Simulation summary

Calculations on substitutional Al at the Si site near the interface between SiO2 and the polar faces of 4H-SiC (5.9 Å into the 4H-SiC from its (0001) silicon-face interface with SiO2 (interface 1)) with HSE06 (remark: one site in one model; shallow levels aren't counted) yield a stable charge with the Fermi level at the VBM of 4H-SiC of 0.00 e and a stable charge with the Fermi level at the CBM of 4H-SiC of -1 e.